PBEsol gives ordered PbTe0.5Se0.5 (P4/mmm) a volume per atom of 30.9 Å³/atom.
PBEsol gives A15 Mo3Ir (remark: without LO-TO splitting) an ω_max(Γ) of 286 cm-1.
LDA predicts that CsSnAs (P63mc) has an electron effective mass of 0.42 m_0.
PBEsol predicts that ordered Sc0.25Ga0.25Al0.5N (P4mm) (remark: doubtful) has a static relative permittivity of 41.4.